Simulation summary

r2SCAN+rVV10 gives an unsupported (010) nanosheet comprising 6 cationic layers of m-HfO2 (P21/c) (with 2 adsorbed HCl per face in a 26 Å² surface unit cell) (remark: not checked against measurements) a surface stress component parallel to the 5.09 Å lattice vector (positive = tensile) of -3.46 N/m, a tension-positive surface stress at right angles to the cell's 5.09 Å side of -2.63 N/m and a shear surface stress abs(f12) (axis 1 along the 5.09 Å lattice vector) of 0.53 N/m.